Simulation summary

beta-silicon nitride, As_Si, charge state -3, off-site As (interstitial–vacancy-like), free-carrier scattering neglected, directionally averaged by HSE06 (partly with r2SCAN force constants) + T-matrix and Boltzmann transport (remark: the same calculation in r2SCAN missed its lab check on dopants that give free carriers; the defect's scattering is probably a little low; this method makes the pure crystal's conductivity far too high) -> phonon thermal conductivity at room temperature and a defect density of 1 × 10¹⁷ cm⁻³ 203 W m⁻¹ K⁻¹, lattice thermal conductivity at room temperature for a defect concentration of 1 × 10¹⁸ cm⁻³ 194 W m⁻¹ K⁻¹, k_L (300 K, defect conc. 1e19 cm⁻³) 144 W m⁻¹ K⁻¹, lattice contribution to the thermal conductivity at room temperature with 1 × 10²⁰ defects per cm³ 61.1 W m⁻¹ K⁻¹
magnesium oxide (space group #225), Sb_Mg, charge state -1, free-carrier scattering neglected, defect concentration 1 × 10²⁰ cm⁻³ by PBEsol (partly with r2SCAN force constants) + T-matrix and Boltzmann transport (remark: the same calculation in r2SCAN missed its lab check on dopants that give free carriers; the defect's scattering is probably a little low; may not be converged in the phonon mesh) -> lattice thermal conductivity at room temperature with defect scattering from force-constant changes only 25.1 W m⁻¹ K⁻¹
zinc-blende gallium antimonide (space group #216), N_Sb, uncharged defects, concentration 1×10^20 cm^-3 by r2SCAN + T-matrix and Boltzmann transport (remark: this method missed its lab check) -> lattice thermal conductivity at room temperature with defect scattering from the mass difference only 26.7 W m⁻¹ K⁻¹, lattice thermal conductivity at room temperature with defect scattering from force-constant changes only 25.0 W m⁻¹ K⁻¹
β-gallium oxide (space group #12), Ni_i, defects with charge +2 and 2 unpaired electrons, no phonon scattering by free carriers, mean over crystal directions by PBEsol (partly with r2SCAN force constants) + T-matrix and Boltzmann transport (remark: the same calculation in r2SCAN missed its lab check on dopants that give free carriers; the defect's scattering is probably a little low; leaves out scattering by the defect's spin or reorientation) -> phonon thermal conductivity at room temperature and a defect density of 1 × 10¹⁷ cm⁻³ 17.0 W m⁻¹ K⁻¹, lattice thermal conductivity at room temperature for a defect concentration of 1 × 10¹⁸ cm⁻³ 16.9 W m⁻¹ K⁻¹, k_L (300 K, defect conc. 1e19 cm⁻³) 16.3 W m⁻¹ K⁻¹, lattice contribution to the thermal conductivity at room temperature with 1 × 10²⁰ defects per cm³ 12.8 W m⁻¹ K⁻¹, lattice thermal conductivity κ_L (300 K, 1e21 defects/cm³) 6.82 W m⁻¹ K⁻¹
wurtzite indium nitride, Si_In, charge state +1, free-carrier scattering neglected, defect concentration 1 × 10²⁰ cm⁻³, directionally averaged by HSE06 (partly with r2SCAN force constants) + T-matrix and Boltzmann transport (remark: the same calculation in r2SCAN missed its lab check on dopants that give free carriers; the defect's scattering is probably a little low) -> κ_ph at room temperature for a 20 nm phonon-boundary scattering length 9.87 W m⁻¹ K⁻¹, κ_ph at room temperature for a 100 nm phonon-boundary scattering length 21.1 W m⁻¹ K⁻¹, κ_ph at room temperature for a 1000 nm phonon-boundary scattering length 40.5 W m⁻¹ K⁻¹
4H-silicon carbide, As_i, neutral defect in 4H, 1 unpaired electron, isotropic average by PBEsol (partly with r2SCAN force constants) + T-matrix and Boltzmann transport (remark: the same calculation in r2SCAN missed its lab check; leaves out scattering by the defect's spin or reorientation; rough, as it's largely extrapolated to long waves; from a small supercell, whose images affect the defect strongly; rough, as a distortion around the defect is nearly unstable) -> lattice thermal conductivity κ_L (300 K, 1e21 defects/cm³) 44.7 W m⁻¹ K⁻¹
rutile GeO2 (space group P42/mnm), W on Ge's site, charge +1, 1 unpaired electron, no free-carrier scattering, 1e20 defects/cm³, averaged over directions by r2SCAN + T-matrix and Boltzmann transport (remark: this method missed its lab check on dopants that give free carriers; leaves out scattering by the defect's spin or reorientation) -> lattice thermal conductivity at room temperature with defect scattering from the mass difference only 41.2 W m⁻¹ K⁻¹
bixbyite indium oxide (space group #206), Mn_In, In site of C2 symmetry, q = +1, 3 unpaired e⁻, no free-carrier scattering, n_d = 1×10²⁰ cm⁻³ by HSE06 (partly with r2SCAN force constants) + T-matrix and Boltzmann transport (remark: the same calculation in r2SCAN missed its lab check on dopants that give free carriers; the defect's scattering is probably a little low; leaves out scattering by the defect's spin or reorientation) -> κ_ph at room temperature for a 20 nm phonon-boundary scattering length 3.53 W m⁻¹ K⁻¹, κ_ph at room temperature for a 100 nm phonon-boundary scattering length 5.75 W m⁻¹ K⁻¹, κ_ph at room temperature for a 1000 nm phonon-boundary scattering length 9.54 W m⁻¹ K⁻¹
wurtzite gallium nitride (space group #186), Na_i, defects of charge +1, no scattering by free electrons or holes, mean over crystal directions by r2SCAN + T-matrix and Boltzmann transport (remark: this method missed its lab check on dopants that give free carriers; the defect's scattering is probably a little low) -> phonon thermal conductivity at room temperature and a defect density of 1 × 10¹⁷ cm⁻³ 240 W m⁻¹ K⁻¹, lattice thermal conductivity at room temperature for a defect concentration of 1 × 10¹⁸ cm⁻³ 237 W m⁻¹ K⁻¹, k_L (300 K, defect conc. 1e19 cm⁻³) 214 W m⁻¹ K⁻¹, lattice contribution to the thermal conductivity at room temperature with 1 × 10²⁰ defects per cm³ 144 W m⁻¹ K⁻¹, lattice thermal conductivity κ_L (300 K, 1e21 defects/cm³) 70.4 W m⁻¹ K⁻¹